ilmenite-type MnVO$_3$ (P$\bar{1}$, No. 2); r²SCAN+U; shortest V–O bond length 1.79 Å; shortest Mn–O bond length 2.06 Å
WCoP (P$\bar{6}$2m, No. 189); r2SCAN meta-GGA; atomic volume 12.0 Å3/atom
HgZn$_3$Te$_4$ (Pmn2$_1$, No. 31); r²SCAN+rVV10; average electron effective mass 0.10 m_0
La8Rh3Pt2 (C2/m); r2SCAN meta-GGA; shortest La–Rh bond length 2.81 Å; shortest La–Pt bond length 2.99 Å
AgReCl$_4$ (P$\bar{1}$, No. 2); r²SCAN+rVV10; electron effective mass at 14° from the normal to the ac plane 2.5 m_0; electron effective mass along a direction 14° from the reciprocal axis c* 4.6 m_0; electron mass 13° off the a-axis 12 m_0
Cs2SrCeSe4 (P2/m); r²SCAN+rVV10; theoretical band-gap energy 0.86 eV
Sc$_3$SbP (Pmmn, No. 59); r2SCAN meta-GGA; P 3p orbital occupancy per atom 4.1; normalized first moment of the occupied P 3p projected density of states about E$_F$ -3.66 eV
K$_2$Na$_4$Ge$_2$O$_7$ (P2$_1$, No. 4); r2SCAN meta-GGA; O 2p orbital occupancy per atom 5.2; occupied O 2p band centre relative to the VBM -1.28 eV
Li$_2$SrPbSb$_2$ (P$\bar{3}$m1, No. 164); HSE06 hybrid DFT; theoretical band-gap energy 0.93 eV
Sr3CuSb2O9 (C2/m); r²SCAN+U; theoretical band-gap energy 1.36 eV
C$_{10}$H$_9$IO$_2$S (P$\bar{1}$, No. 2); r²SCAN+rVV10; zz component of the S electric-field-gradient tensor in its principal axis system -20.3 ×10²¹ V/m²; η$_Q$(S) 0.21; absolute value of eQV_zz/h at the sulfur nucleus 34.0 MHz; highest NQR transition frequency for S 17.1 MHz; zz component of the I electric-field-gradient tensor in its principal axis system 111 ×10²¹ V/m²; η$_Q$(I) 0.05
Ga$_2$SeS (P$\bar{3}$m1, No. 164); r²SCAN+rVV10; electron mass m* in the basal (ab) plane 0.45 m_0; effective electron mass in the c direction 0.80 m_0
C$_9$H$_{10}$HoNO$_9$ (P$\bar{1}$, No. 2); r²SCAN+rVV10; effective mass of electrons in the layer plane 28 m_0; conduction-band density-of-states effective mass 13 m_0; conduction-band effective DOS at 300 K 1.1e+21 per cm³; ΔE to next CB 0.00 eV; in-plane hole mass 43 m_0; hole density-of-states effective mass 16 m_0
Hf$_3$Ti$_2$Rh$_3$ (Immm, No. 71); r2SCAN meta-GGA; enthalpy of formation -0.70 eV/atom
La2NiPtP2 (P-6m2); r2SCAN meta-GGA; zz component of the La electric-field-gradient tensor in its principal axis system -4.88 ×10²¹ V/m²; η$_Q$(La) 0.00; absolute value of eQV_zz/h at the lanthanum nucleus 24.3 MHz; highest NQR transition frequency for La 5.21 MHz; zz component of the Ni electric-field-gradient tensor in its principal axis system 8.02 ×10²¹ V/m²; η$_Q$(Ni) 0.00
La$_4$Mg$_7$Sn$_6$ (C2/m, No. 12); r2SCAN meta-GGA; shortest Mg–Sn bond length 2.79 Å; shortest La–Sn bond length 3.32 Å
Ta$_4$ZnGeC$_2$ (P$\bar{6}$m2, No. 187); r2SCAN meta-GGA; lightness in the CIE L*a*b* color space 76; redness (a*) -4; color parameter b* 6; chroma (C*$_{ab}$) 7
CaLaNi$_4$Sn$_2$ (P$\bar{6}$m2, No. 187); r2SCAN meta-GGA; bare plasma frequency ω$_{pl}$ 4.85 eV; rms electron group velocity at E$_F$ 5.50 ×10⁵ m/s; ρ$_{0λ}$ product 12.3 ×10⁻¹⁶ Ω m²; lowest plasma frequency ω$_p$ 2.74 eV; Drude plasma energy (maximum over directions) 5.61 eV; electrical resistivity times electron mean free path (ρ·λ) for transport along the best axis 9.61 ×10⁻¹⁶ Ω m²
Na2Ag3F8 (P-1); r2SCAN meta-GGA; average electron effective mass 10.00 m_0
β-barium dihydroxide; r2SCAN meta-GGA; ⟨q$_{Bader}$⟩(Ba) 1.62 e; ⟨q$_{Bader}$⟩(O) -1.36 e; ⟨q$_{Bader}$⟩(H) 0.55 e
Rb2U3O8(IO3)4 (P-1); r2SCAN meta-GGA; single-crystal elastic constant C11 89.2 GPa; single-crystal elastic constant C12 9.0 GPa; single-crystal elastic constant C13 14.4 GPa; single-crystal elastic constant C22 28.2 GPa; single-crystal elastic constant C23 11.7 GPa; single-crystal elastic constant C33 35.3 GPa
Ca10V6O25 (P-6); r2SCAN meta-GGA; atomic volume 14.3 Å3/atom
HfPd4Zn3 (Pmma); r2SCAN meta-GGA; Hf 5d orbital occupancy per atom 3.1; normalized first moment of the occupied Hf 5d projected density of states about E$_F$ -3.22 eV; Pd 4d orbital occupancy per atom 9.4; normalized first moment of the occupied Pd 4d projected density of states about E$_F$ -3.62 eV; Zn 3d orbital occupancy per atom 10; normalized first moment of the occupied Zn 3d projected density of states about E$_F$ -7.51 eV
TiTaNi$_4$ (P4/mmm, No. 123); r2SCAN meta-GGA; unscreened free-carrier plasma energy ħω_p 4.00 eV; lowest of the three principal unscreened plasma energies 2.80 eV; lowest plasmon energy ħω_pl 13.86 eV; solar absorptance α$_s$ (opaque) 47 %; visible transmittance T$_{vis}$ at a film thickness of 10 nm 16 %; energy width ΔE of the hyperbolic window 0.00 eV
SrAcAlS$_4$ (P2$_1$/m, No. 11); r²SCAN+rVV10; mean Bader basin volume V$_{Bader}$ of Sr 19.4 Å^3; mean Bader basin volume V$_{Bader}$ of Al 4.8 Å^3; mean Bader basin volume V$_{Bader}$ of Ac 23.9 Å^3; mean Bader basin volume V$_{Bader}$ of S 32.0 Å^3
C$_{12}$H$_9$ClN$_4$O$_3$ (Cc, No. 9); r²SCAN+rVV10; atomic volume 10.6 Å3/atom
CaNi$_2$Al$_2$ (P4/nmm, No. 129); r2SCAN meta-GGA; lightness in the CIE L*a*b* color space 84; redness (a*) -1; color parameter b* 7; chroma (C*$_{ab}$) 7
CaCrRuP2 (I-4m2); r2SCAN meta-GGA; logarithmic volume derivative of the magnetic moment 0.59; inverse volume compressibility 92.2 GPa
Cs$_4$NaCr$_3$Br$_{12}$ (Im$\bar{3}$m, No. 229); r²SCAN+U+rVV10; Cs 5p orbital occupancy per atom 6.0; normalized first moment of the occupied Cs 5p projected density of states about E$_F$ -7.77 eV; Cr 3d orbital occupancy per atom 4.6; normalized first moment of the occupied Cr 3d projected density of states about E$_F$ -2.59 eV; Br 4p orbital occupancy per atom 5.6; normalized first moment of the occupied Br 4p projected density of states about E$_F$ -2.78 eV
CaCr$_2$HfO$_6$ (R3, No. 146); r²SCAN+U; Néel temperature T$_N$ 65 K; mean-field critical temperature 92 K; asymptotic Curie temperature -34 K; magnon band width 17 meV; maximum magnon propagation speed 4.3 km/s
Cs$_3$CeAc$_2$O$_6$ (C2/m, No. 12); r²SCAN+U; formation energy relative to the convex hull 6 meV per atom; density ρ 6.82 g cm⁻³
CrRhTiO6 (P42nm); r²SCAN+U; single-crystal elastic constant C11 291 GPa; single-crystal elastic constant C12 220 GPa; single-crystal elastic constant C13 176 GPa; single-crystal elastic constant C33 420 GPa; single-crystal elastic constant C44 116 GPa; single-crystal elastic constant C66 229 GPa